Simulation summary

Task: estimate the HSE06 + Boltzmann transport with a constant mean free path result for orthorhombic Li₄Sr₃Sb₄ (No. 71) (relaxed using the r2SCAN functional, a the shortest axis and c the longest) (remark: the same calculation in r2SCAN missed its lab check; without dispersion, so weakly bound layers or chains may lie too far apart; its Fermi surface is small, so slight doping could change this greatly; a component's sign depends on the scattering that is assumed; so anisotropic that a polycrystal's value can lie far from the mean).
Answer: 295 K ordinary Hall coeff. (low field, B along a, − for electrons, + for holes) -92.8 ×10⁻¹⁰ m³/C, ordinary RH (B ∥ b, B → 0, 295 K) 264 ×10⁻¹⁰ m³/C, low-field ordinary Hall coeff. (295 K, B ∥ c, n-type negative) -70.3 ×10⁻¹⁰ m³/C and 295 K ordinary Hall coeff. (low field, avg. over directions, − for electrons, + for holes) 33.8 ×10⁻¹⁰ m³/C

Task: estimate the r2SCAN + Boltzmann transport with a constant relaxation time result for orthorhombic Pd₂Tl (No. 62) (after r2SCAN structural relaxation, unit cell with b < a < c) (remark: this method missed its lab check on Hall coefficients for a constant mean free path; so anisotropic that a polycrystal's value can lie far from the mean).
Answer: 295 K ordinary Hall coeff. (low field, B along a, − for electrons, + for holes) 0.023 ×10⁻¹⁰ m³/C, ordinary RH (B ∥ b, B → 0, 295 K) -1.96 ×10⁻¹⁰ m³/C, low-field ordinary Hall coeff. (295 K, B ∥ c, n-type negative) 3.06 ×10⁻¹⁰ m³/C and 295 K ordinary Hall coeff. (low field, avg. over directions, − for electrons, + for holes) 0.376 ×10⁻¹⁰ m³/C

Q: What does PBEsol + Boltzmann transport with a constant relaxation time give for hexagonal ZrNiAl (No. 189) (r2SCAN lattice parameters and atomic positions) (remark: the same calculation in r2SCAN missed its lab check on Hall coefficients for a constant mean free path; so anisotropic that a polycrystal's value can lie far from the mean)?
A: The 295 K ordinary Hall coeff. (low field, B along a, − for electrons, + for holes) is -2.83 ×10⁻¹⁰ m³/C, the low-field ordinary Hall coeff. (295 K, B ∥ c, n-type negative) is 38.9 ×10⁻¹⁰ m³/C and the 295 K ordinary Hall coeff. (low field, avg. over directions, − for electrons, + for holes) is 11.1 ×10⁻¹⁰ m³/C.

Q: What does LAK + Boltzmann transport with a constant relaxation time give for monoclinic Rh₂Ga₉ (No. 14) (after r2SCAN structural relaxation, unit cell with b < a < c) (remark: the same calculation in r2SCAN missed its lab check on Hall coefficients for a constant mean free path)?
A: The 295 K ordinary Hall coeff. (low field, avg. over directions, − for electrons, + for holes) is 2.23 ×10⁻¹⁰ m³/C.

Task: estimate the HSE06 + Boltzmann transport with a constant mean free path result for Rh3Pb2Se2 (R-3m) (r2SCAN structure) (remark: the same calculation in r2SCAN missed its lab check; the mean Hall coefficient's sign depends on the scattering that is assumed).
Answer: 295 K ordinary Hall coeff. (low field, B along a, − for electrons, + for holes) 5.30 ×10⁻¹⁰ m³/C, low-field ordinary Hall coeff. (295 K, B ∥ c, n-type negative) 3.04 ×10⁻¹⁰ m³/C and 295 K ordinary Hall coeff. (low field, avg. over directions, − for electrons, + for holes) 4.55 ×10⁻¹⁰ m³/C

Q: What does r2SCAN + Boltzmann transport with a constant relaxation time give for orthorhombic NbNiP (No. 62) (after r2SCAN structural relaxation, unit cell with b < a < c) (remark: this method missed its lab check on Hall coefficients for a constant mean free path; the mean Hall coefficient's sign depends on the scattering that is assumed)?
A: The 295 K ordinary Hall coeff. (low field, B along a, − for electrons, + for holes) is 3.66 ×10⁻¹⁰ m³/C, the ordinary RH (B ∥ b, B → 0, 295 K) is 10.3 ×10⁻¹⁰ m³/C, the low-field ordinary Hall coeff. (295 K, B ∥ c, n-type negative) is -32.4 ×10⁻¹⁰ m³/C and the 295 K ordinary Hall coeff. (low field, avg. over directions, − for electrons, + for holes) is -6.14 ×10⁻¹⁰ m³/C.

Q: What does r2SCAN + spin-orbit coupling + Boltzmann transport with a constant mean free path give for Li2AuBi (F-43m) (r2SCAN structure) (remark: the same calculation in r2SCAN missed its lab check; the lattice has imaginary phonons at 295 K in one or more functionals)?
A: The ordinary Hall coefficient R0 in the weak-field limit at 295 K (negative for electron-like carriers) is -34.7 ×10⁻¹⁰ m³/C.

Q: What does r2SCAN + spin-orbit coupling + Boltzmann transport with a constant mean free path give for orthorhombic Zr₂Ni₃Si₄ (No. 64) (at the r2SCAN equilibrium geometry, lattice constants ordered a < c < b) (remark: the same calculation in r2SCAN missed its lab check; a component's sign depends on the scattering that is assumed; so anisotropic that a polycrystal's value can lie far from the mean)?
A: The 295 K ordinary Hall coeff. (low field, B along a, − for electrons, + for holes) is 7.86 ×10⁻¹⁰ m³/C, the ordinary RH (B ∥ b, B → 0, 295 K) is 2.46 ×10⁻¹⁰ m³/C, the low-field ordinary Hall coeff. (295 K, B ∥ c, n-type negative) is -0.769 ×10⁻¹⁰ m³/C and the 295 K ordinary Hall coeff. (low field, avg. over directions, − for electrons, + for holes) is 3.18 ×10⁻¹⁰ m³/C.

Q: What does r2SCAN + Boltzmann transport with a constant relaxation time give for hexagonal Hf₅Sn₃ (No. 193) (r2SCAN lattice parameters and atomic positions) (remark: this method missed its lab check on Hall coefficients for a constant mean free path)?
A: The 295 K ordinary Hall coeff. (low field, B along a, − for electrons, + for holes) is -0.874 ×10⁻¹⁰ m³/C, the low-field ordinary Hall coeff. (295 K, B ∥ c, n-type negative) is 12.8 ×10⁻¹⁰ m³/C and the 295 K ordinary Hall coeff. (low field, avg. over directions, − for electrons, + for holes) is 3.69 ×10⁻¹⁰ m³/C.

Task: estimate the HSE06 + Boltzmann transport with a constant mean free path result for C40 NbGe₂ (r2SCAN lattice parameters and atomic positions) (remark: the same calculation in r2SCAN missed its lab check).
Answer: 295 K ordinary Hall coeff. (low field, B along a, − for electrons, + for holes) 2.42 ×10⁻¹⁰ m³/C, low-field ordinary Hall coeff. (295 K, B ∥ c, n-type negative) 2.42 ×10⁻¹⁰ m³/C and 295 K ordinary Hall coeff. (low field, avg. over directions, − for electrons, + for holes) 2.42 ×10⁻¹⁰ m³/C

Q: What does PBEsol + Boltzmann transport with a constant relaxation time give for hexagonal HfPtAl (No. 190) (r2SCAN lattice parameters and atomic positions) (remark: the same calculation in r2SCAN missed its lab check on Hall coefficients for a constant mean free path; so anisotropic that a polycrystal's value can lie far from the mean)?
A: The 295 K ordinary Hall coeff. (low field, B along a, − for electrons, + for holes) is 1.98 ×10⁻¹⁰ m³/C, the low-field ordinary Hall coeff. (295 K, B ∥ c, n-type negative) is 61.4 ×10⁻¹⁰ m³/C and the 295 K ordinary Hall coeff. (low field, avg. over directions, − for electrons, + for holes) is 21.8 ×10⁻¹⁰ m³/C.

Q: What does HSE06 + Boltzmann transport with a constant relaxation time give for Li2AgGe (R-3m) (r2SCAN structure) (remark: the same calculation in r2SCAN missed its lab check on Hall coefficients for a constant mean free path; so anisotropic that a polycrystal's value can lie far from the mean)?
A: The 295 K ordinary Hall coeff. (low field, B along a, − for electrons, + for holes) is 0.823 ×10⁻¹⁰ m³/C, the low-field ordinary Hall coeff. (295 K, B ∥ c, n-type negative) is 4.30 ×10⁻¹⁰ m³/C and the 295 K ordinary Hall coeff. (low field, avg. over directions, − for electrons, + for holes) is 1.98 ×10⁻¹⁰ m³/C.

Q: What does LAK + Boltzmann transport with a constant relaxation time give for LuRuB4 (Pbam) (r2SCAN structure, axes c < a < b) (remark: the same calculation in r2SCAN missed its lab check on Hall coefficients for a constant mean free path)?
A: The 295 K ordinary Hall coeff. (low field, B along a, − for electrons, + for holes) is -3.70 ×10⁻¹⁰ m³/C, the ordinary RH (B ∥ b, B → 0, 295 K) is -5.18 ×10⁻¹⁰ m³/C, the low-field ordinary Hall coeff. (295 K, B ∥ c, n-type negative) is -9.77 ×10⁻¹⁰ m³/C and the 295 K ordinary Hall coeff. (low field, avg. over directions, − for electrons, + for holes) is -6.22 ×10⁻¹⁰ m³/C.

Q: What does HSE06 + Boltzmann transport with a constant mean free path give for orthorhombic MoPt₂ (No. 71) (relaxed using the r2SCAN functional, a the shortest axis and c the longest) (remark: the same calculation in r2SCAN missed its lab check; the lattice has imaginary phonons at 295 K in one or more functionals; so anisotropic that a polycrystal's value can lie far from the mean)?
A: The 295 K ordinary Hall coeff. (low field, B along a, − for electrons, + for holes) is 1.45 ×10⁻¹⁰ m³/C, the ordinary RH (B ∥ b, B → 0, 295 K) is 0.067 ×10⁻¹⁰ m³/C, the low-field ordinary Hall coeff. (295 K, B ∥ c, n-type negative) is 1.30 ×10⁻¹⁰ m³/C and the 295 K ordinary Hall coeff. (low field, avg. over directions, − for electrons, + for holes) is 0.938 ×10⁻¹⁰ m³/C.

Q: What does r2SCAN + Boltzmann transport with a constant relaxation time give for hexagonal NiPdAs (No. 189) (r2SCAN lattice parameters and atomic positions) (remark: this method missed its lab check on Hall coefficients for a constant mean free path)?
A: The 295 K ordinary Hall coeff. (low field, B along a, − for electrons, + for holes) is 1.76 ×10⁻¹⁰ m³/C, the low-field ordinary Hall coeff. (295 K, B ∥ c, n-type negative) is -1.68 ×10⁻¹⁰ m³/C and the 295 K ordinary Hall coeff. (low field, avg. over directions, − for electrons, + for holes) is 0.613 ×10⁻¹⁰ m³/C.

Task: estimate the HSE06 + Boltzmann transport with a constant relaxation time result for vasilite (Pd₁₆S₇) (r2SCAN lattice parameters and atomic positions) (remark: the same calculation in r2SCAN missed its lab check on Hall coefficients for a constant mean free path).
Answer: ordinary Hall coefficient R0 in the weak-field limit at 295 K (negative for electron-like carriers) 12.8 ×10⁻¹⁰ m³/C

Q: What does PBEsol + Boltzmann transport with a constant relaxation time give for orthorhombic LiCa₂Si₃ (No. 58) (r2SCAN-relaxed structure, c < a < b) (remark: the same calculation in r2SCAN missed its lab check on Hall coefficients for a constant mean free path; so anisotropic that a polycrystal's value can lie far from the mean; numerically unsure, as it hardly conducts in one direction)?
A: The 295 K ordinary Hall coeff. (low field, B along a, − for electrons, + for holes) is 6.21 ×10⁻¹⁰ m³/C, the ordinary RH (B ∥ b, B → 0, 295 K) is 12.4 ×10⁻¹⁰ m³/C, the low-field ordinary Hall coeff. (295 K, B ∥ c, n-type negative) is 11.2 ×10⁻¹⁰ m³/C and the 295 K ordinary Hall coeff. (low field, avg. over directions, − for electrons, + for holes) is 9.92 ×10⁻¹⁰ m³/C.

Task: estimate the LAK + Boltzmann transport with a constant mean free path result for rhombohedral Al₅Mo (No. 167) (r2SCAN lattice parameters and atomic positions) (remark: the same calculation in r2SCAN missed its lab check).
Answer: 295 K ordinary Hall coeff. (low field, B along a, − for electrons, + for holes) -3.98 ×10⁻¹⁰ m³/C, low-field ordinary Hall coeff. (295 K, B ∥ c, n-type negative) -3.57 ×10⁻¹⁰ m³/C and 295 K ordinary Hall coeff. (low field, avg. over directions, − for electrons, + for holes) -3.84 ×10⁻¹⁰ m³/C

Task: estimate the r2SCAN + Boltzmann transport with electron-phonon scattering result for gamma-Nb₄N₃ (No. 139) (remark: this method missed its lab check on Hall coefficients for a constant mean free path; the phonons aren't converged).
Answer: 295 K ordinary Hall coeff. (low field, B along a, − for electrons, + for holes) 0.107 ×10⁻¹⁰ m³/C, low-field ordinary Hall coeff. (295 K, B ∥ c, n-type negative) 1.48 ×10⁻¹⁰ m³/C, 295 K ordinary Hall coeff. (low field, avg. over directions, − for electrons, + for holes) 0.564 ×10⁻¹⁰ m³/C and Hall mobility μH limited by electron-phonon scattering (T = 295 K, from orientationally averaged quantities) 1.6 cm²/(V s)

Q: What does HSE06 + Boltzmann transport with a constant mean free path give for Ti3O (P312) (r2SCAN structure) (remark: the same calculation in r2SCAN missed its lab check; a component's sign depends on the scattering that is assumed)?
A: The 295 K ordinary Hall coeff. (low field, B along a, − for electrons, + for holes) is -6.66 ×10⁻¹⁰ m³/C, the low-field ordinary Hall coeff. (295 K, B ∥ c, n-type negative) is -3.13 ×10⁻¹⁰ m³/C and the 295 K ordinary Hall coeff. (low field, avg. over directions, − for electrons, + for holes) is -5.48 ×10⁻¹⁰ m³/C.

Task: estimate the LAK + Boltzmann transport with a constant relaxation time result for hexagonal Hf₆PtAl₂ (No. 189) (r2SCAN lattice parameters and atomic positions) (remark: the same calculation in r2SCAN missed its lab check on Hall coefficients for a constant mean free path; so anisotropic that a polycrystal's value can lie far from the mean).
Answer: 295 K ordinary Hall coeff. (low field, B along a, − for electrons, + for holes) -3.04 ×10⁻¹⁰ m³/C, low-field ordinary Hall coeff. (295 K, B ∥ c, n-type negative) 14.7 ×10⁻¹⁰ m³/C and 295 K ordinary Hall coeff. (low field, avg. over directions, − for electrons, + for holes) 2.86 ×10⁻¹⁰ m³/C

Q: What does PBEsol + Boltzmann transport with a constant relaxation time give for C15b MgCu₄Sn (r2SCAN lattice parameters and atomic positions) (remark: the same calculation in r2SCAN missed its lab check on Hall coefficients for a constant mean free path; the mean Hall coefficient's sign depends on the scattering that is assumed)?
A: The ordinary Hall coefficient R0 in the weak-field limit at 295 K (negative for electron-like carriers) is -2.24 ×10⁻¹⁰ m³/C.

Task: estimate the PBEsol + Boltzmann transport with a constant relaxation time result for BaPdSb2 (Cmcm) (r2SCAN structure, axes a < c < b) (remark: the same calculation in r2SCAN missed its lab check on Hall coefficients for a constant mean free path; without dispersion, so weakly bound layers or chains may lie too far apart; so anisotropic that a polycrystal's value can lie far from the mean).
Answer: 295 K ordinary Hall coeff. (low field, B along a, − for electrons, + for holes) -6.06 ×10⁻¹⁰ m³/C, ordinary RH (B ∥ b, B → 0, 295 K) 2.12 ×10⁻¹⁰ m³/C, low-field ordinary Hall coeff. (295 K, B ∥ c, n-type negative) 11.1 ×10⁻¹⁰ m³/C and 295 K ordinary Hall coeff. (low field, avg. over directions, − for electrons, + for holes) 2.38 ×10⁻¹⁰ m³/C

Q: What does PBEsol + Boltzmann transport with a constant mean free path give for cubic LiPt₂ (No. 227) (r2SCAN lattice parameters and atomic positions) (remark: the same calculation in r2SCAN missed its lab check)?
A: The ordinary Hall coefficient R0 in the weak-field limit at 295 K (negative for electron-like carriers) is 1.67 ×10⁻¹⁰ m³/C.

Task: estimate the PBEsol + Boltzmann transport with a constant relaxation time result for cubic BiPdTe (No. 198) (r2SCAN lattice parameters and atomic positions) (remark: the same calculation in r2SCAN missed its lab check on Hall coefficients for a constant mean free path; without dispersion, so weakly bound layers or chains may lie too far apart; the mean Hall coefficient's sign depends on the scattering that is assumed).
Answer: ordinary Hall coefficient R0 in the weak-field limit at 295 K (negative for electron-like carriers) -1.41 ×10⁻¹⁰ m³/C

Task: estimate the r2SCAN + spin-orbit coupling + Boltzmann transport with a constant relaxation time result for cubic Li₂PdIn (No. 216) (r2SCAN lattice parameters and atomic positions) (remark: the same calculation in r2SCAN missed its lab check on Hall coefficients for a constant mean free path; the mean Hall coefficient's sign depends on the scattering that is assumed).
Answer: ordinary Hall coefficient R0 in the weak-field limit at 295 K (negative for electron-like carriers) 0.607 ×10⁻¹⁰ m³/C

Q: What does LAK + Boltzmann transport with a constant mean free path give for L21 Au₂ScAl (r2SCAN lattice parameters and atomic positions) (remark: the same calculation in r2SCAN missed its lab check)?
A: The ordinary Hall coefficient R0 in the weak-field limit at 295 K (negative for electron-like carriers) is 1.04 ×10⁻¹⁰ m³/C.

Task: estimate the LAK + Boltzmann transport with a constant relaxation time result for L10 TiIr (r2SCAN lattice parameters and atomic positions) (remark: the same calculation in r2SCAN missed its lab check on Hall coefficients for a constant mean free path; the lattice has imaginary phonons at 295 K in one or more functionals; the mean Hall coefficient's sign depends on the scattering that is assumed).
Answer: 295 K ordinary Hall coeff. (low field, B along a, − for electrons, + for holes) 0.755 ×10⁻¹⁰ m³/C, low-field ordinary Hall coeff. (295 K, B ∥ c, n-type negative) 0.428 ×10⁻¹⁰ m³/C and 295 K ordinary Hall coeff. (low field, avg. over directions, − for electrons, + for holes) 0.646 ×10⁻¹⁰ m³/C

Task: estimate the r2SCAN + spin-orbit coupling + Boltzmann transport with a constant mean free path result for Ca3Hg2 (P4/mbm) (r2SCAN structure) (remark: the same calculation in r2SCAN missed its lab check).
Answer: 295 K ordinary Hall coeff. (low field, B along a, − for electrons, + for holes) -1.45 ×10⁻¹⁰ m³/C, low-field ordinary Hall coeff. (295 K, B ∥ c, n-type negative) 7.88 ×10⁻¹⁰ m³/C and 295 K ordinary Hall coeff. (low field, avg. over directions, − for electrons, + for holes) 1.66 ×10⁻¹⁰ m³/C

Task: estimate the r2SCAN + spin-orbit coupling + Boltzmann transport with a constant relaxation time result for orthorhombic ScRuSi (No. 62) (after r2SCAN structural relaxation, unit cell with b < a < c) (remark: the same calculation in r2SCAN missed its lab check on Hall coefficients for a constant mean free path; so anisotropic that a polycrystal's value can lie far from the mean).
Answer: 295 K ordinary Hall coeff. (low field, B along a, − for electrons, + for holes) 1.45 ×10⁻¹⁰ m³/C, ordinary RH (B ∥ b, B → 0, 295 K) 2.47 ×10⁻¹⁰ m³/C, low-field ordinary Hall coeff. (295 K, B ∥ c, n-type negative) 4.19 ×10⁻¹⁰ m³/C and 295 K ordinary Hall coeff. (low field, avg. over directions, − for electrons, + for holes) 2.70 ×10⁻¹⁰ m³/C

Task: estimate the r2SCAN + spin-orbit coupling + Boltzmann transport with a constant mean free path result for orthorhombic BaPdAs₂ (No. 63) (r2SCAN-relaxed structure, c < a < b) (remark: the same calculation in r2SCAN missed its lab check; may not be converged; so anisotropic that a polycrystal's value can lie far from the mean).
Answer: 295 K ordinary Hall coeff. (low field, B along a, − for electrons, + for holes) -8.03 ×10⁻¹⁰ m³/C, ordinary RH (B ∥ b, B → 0, 295 K) 2.76 ×10⁻¹⁰ m³/C, low-field ordinary Hall coeff. (295 K, B ∥ c, n-type negative) 15.3 ×10⁻¹⁰ m³/C and 295 K ordinary Hall coeff. (low field, avg. over directions, − for electrons, + for holes) 3.34 ×10⁻¹⁰ m³/C

Task: estimate the r2SCAN + spin-orbit coupling + Boltzmann transport with a constant mean free path result for hexagonal Hf₅Ir₃ (No. 193) (r2SCAN lattice parameters and atomic positions) (remark: the same calculation in r2SCAN missed its lab check; so anisotropic that a polycrystal's value can lie far from the mean).
Answer: 295 K ordinary Hall coeff. (low field, B along a, − for electrons, + for holes) 0.936 ×10⁻¹⁰ m³/C, low-field ordinary Hall coeff. (295 K, B ∥ c, n-type negative) -16.9 ×10⁻¹⁰ m³/C and 295 K ordinary Hall coeff. (low field, avg. over directions, − for electrons, + for holes) -5.02 ×10⁻¹⁰ m³/C